When CHCCHC adsorbed on the Ir (111) facet is calculated with rev-vdW-DF2, the nearest-neighbour C_ads–Ir_surf distance is 1.99 angstrom, the maximum C-C bond length within the adsorbate is 1.45 angstrom and the intra-adsorbate C–H bond length is 1.09 angstrom.

We ran rev-vdW-DF2 on EtCpH adsorbed on Al/Ir-terminated IrAl(110) (EtCpH: 1-ethylcyclopentadiene) and found that its nearest-neighbour C_ads–Ir_surf distance is 2.20 angstrom and its maximum C-C bond length within the adsorbate is 1.53 angstrom.